DFT results

r2SCAN+rVV10 gives HgZnVO4(OH) [Pnma] an orientation-averaged dn/dp of 11.84 10⁻³ per GPa, a largest stress-optical coefficient of 7.57 per TPa, a maximum acousto-optic figure of merit M2 for longitudinal waves of 17.3 10⁻¹⁵ s³/kg and a highest value of the Brillouin figure n⁷p²/(ρv) of 574 10⁻⁹ m² s/kg.
r2SCAN+rVV10 gives hexagonal LiI an orientation-averaged dn/dp of 28.04 10⁻³ per GPa, a largest stress-optical coefficient of 13.37 per TPa, a maximum acousto-optic figure of merit M2 for longitudinal waves of 20.9 10⁻¹⁵ s³/kg and a highest value of the Brillouin figure n⁷p²/(ρv) of 204.5 10⁻⁹ m² s/kg.